crystal & symmetry & functional & energy of mixing from VMnAl2 and NbMnAl2 in the F-43m structure [meV/atom] \\
\hline
orthorhombic Al$_6$Mn$_3$V$_2$Nb & #44 & HISS & 9.585 \\